Computed values

Q: What does HSE06-D3(BJ)//r2SCAN+rVV10 give for a full inhibitor layer of trimethoxy(propyl)silane (bound by Si(nPr)(OMe)3 + H* → SiC5H13O2* + CH4O) on native cobalt oxide, modelled as wurtzite CoO(0001) with 5.7 bridging OH/nm² (2.8 molecules per nm² in a 1.40 nm² surface cell) (remark: r2SCAN+rVV10 missed its lab check on layers' densities and losses)?
A: The mean ΔE_rxn per molecule is -1.05 eV.

Q: What does transition-state theory on r2SCAN+rVV10 give for the reaction MoCp2H2 → MoH(C5H5)2* + H* (MoCp2H2 = bis(cyclopentadienyl)dihydridomolybdenum) at a full inhibitor layer of aniline (bound by aniline → C6H6N* + ½ H2; 2.7 per nm²) on bare W(110) (1.48 nm² cell, gas at 10 Pa) (remark: not checked against measurements; a higher saddle may lie on the way; a spectator ligand has slipped on or left its metal; assumes that the H is carried off; from a constrained structure, not a true saddle; other bonds change too; the inhibitors move aside, over an unknown barrier; the top may be a constrained point on the way into the layer; with estimated vibrations)?
A: The log10 of the net rate per site in s⁻¹ at 150 °C, ignoring competing reactions is -2.5, the log10 of the net rate per site in s⁻¹ at 250 °C, ignoring competing reactions is -2.2 and the log10 of the net rate per site in s⁻¹ at 350 °C, ignoring competing reactions is -2.0.

Q: What does transition-state theory on ωB97M-V//r2SCAN+rVV10 give for MoF6 adsorbed on clean amorphous HfO2 (1.19 nm² periodic slab, gas held at 10 Pa) (remark: not checked against measurements; a lower, reacted state exists; includes a rearrangement of the surface; one patch of a glass that a learned potential made)?
A: The lg θeq for molecular adsorption at 250 °C, with no reactions considered is 0.0.

Q: What does rev-vdW-DF2//r2SCAN+rVV10 give for (cyclopentadienyl)tris(dimethylamido)hafnium adsorbed on a full inhibitor layer of thiophene (bound by thiophene → C4H3S* + ½ H2; 4.7 per nm²) on Cu (111), bare (simulation cell cross-section 1.48 nm²) (remark: not checked against measurements)?
A: The E_ads of the molecule (negative = bound) is -0.55 eV.

Q: What does transition-state theory on rev-vdW-DF2//r2SCAN+rVV10 give for trimethylgallium adsorbed on a full inhibitor layer of butanethiol (bound by BuSH → C4H9S* + ½ H2; 5.6 per nm²), less one molecule per cell, on clean TiN(100) (1.78 nm² periodic slab, gas held at 10 Pa) (remark: not checked against measurements; the reference layer relaxed to a lower form; with estimated vibrations)?
A: The lg θeq for molecular adsorption at 250 °C, with no reactions considered is -9.3.

Q: What does transition-state theory on rev-vdW-DF2//r2SCAN+rVV10 give for the reaction MoO2Br* + H2 → MoHO2* + HBr on hydroxylated monoclinic ZrO2 (-111) surface, 4.5 bridging OH/nm², with the reaction product of O-H* + MoO2Br2 → O-MoO2Br* + HBr (1.33 nm² periodic slab, gas held at 10 Pa) (remark: not checked against measurements; the adsorbed and transition states count from slightly different forms of the surface; the reference surface relaxed to a lower form)?
A: The Arrhenius activation energy at 250 °C, relative to the adsorbed state is 1.59 eV and the base-10 logarithm of the unimolecular rate constant from the adsorbed state in s⁻¹ at 250 °C is -3.9.

Task: estimate the transition-state theory on optB88-vdW//r2SCAN+rVV10 result for the reaction Ru(tmm)(CO)3 → Ru(CO)3* + tmm* (Ru(tmm)(CO)3 = tricarbonyl(trimethylenemethane)ruthenium) on Mo(110) with a (2×1) overlayer of 0.5 ML O in threefold hollow sites (1.12 nm² periodic slab, gas held at 10 Pa) (remark: r2SCAN+rVV10 missed its lab check on sticking probabilities; a lower, reacted state exists; crowded by its periodic images; with estimated vibrations).
Answer: Arrhenius activation energy at 250 °C, relative to the adsorbed state 0.50 eV, base-10 logarithm of the unimolecular rate constant from the adsorbed state in s⁻¹ at 250 °C 8.9, log10(k_−1/s⁻¹) for the reverse step at 250 °C 8.3 and log10 of the site-normalized forward reaction rate in s⁻¹ at 250 °C, treating the reaction as irreversible 0.6

Task: estimate the r2SCAN+rVV10 result for the reaction SiPh(OMe)3 → SiPh(OMe)2* + OMe* (with one of the surface's OH pulled off it and onto the Si, so that the unit has no bond to the surface; SiPh(OMe)3 = trimethoxy(phenyl)silane) on amorphous Al2O3 with 7.2 OH/nm² (simulation cell cross-section 2.22 nm²) (remark: this method missed its lab check on barriers; a higher saddle may lie on the way; one patch of a glass that a learned potential made; the slab has a lower form).
Answer: activation barrier from the adsorbed state 1.08 eV and apparent activation energy relative to the separated reactants -0.59 eV